First-principles data

Calculations on a slab model of the (100) surface of Zr$_2$ZnAl (about 11 Å thick ({110} on the underlying tetragonal axes), with Tl for the outermost Al) with DFT (PBEsol) yield a density of states within about 0.2 eV of the Fermi level of 0.928 states/eV per atom.